Calculated properties

We ran r2SCAN with half a core hole on an O atom (neighbours Ga at 1.82 Å (which has 4 O), Zn at 1.91 Å (4 O), In at 2.27 Å (6 O); 1.47 Å from the defect) at an O vacancy (charge +2; the missing O was bonded to 1 In and 2 Ga; nearest metals Ga at 1.9 Å, Ga at 2.2 Å, In at 2.3 Å, Zn at 2.8 Å and Zn at 2.9 Å) in amorphous form of InGaZnO4 (1 eV broadening applied, energy calibrant: measured ZnO peak) (remark: not checked against measurements; a learned potential made the glass) and found that its σ_peak (O K-edge absorption, 1st of 3 peaks) is 1.06 Mb, its oxygen K-edge photoabsorption cross section at peak 2 of 3 is 1.09 Mb and its peak absorption cross section σ_peak at the oxygen K edge (3rd peak out of 3) is 0.66 Mb.